DFT results

HSE06 predicts that La2Fe2P2N (C2/m) has a density of states within about 0.2 eV of the Fermi level of 0.468 states/eV per atom.